{"compound": "hydrogen at the Σ7 (321)[-111] symmetric tilt grain boundary in body-centered cubic molybdenum", "system": "most energetically favourable site, 1 impurity atom per 0.93 nm²", "method": "DFT-r2SCAN", "nearest Mo neighbour distance from the H solute [angstrom]": 1.93, "atoms-in-molecules (AIM) charge of the H solute atom [e]": -0.50, "hydrogen solute atomic volume from Voronoi analysis [Å^3]": 11.2}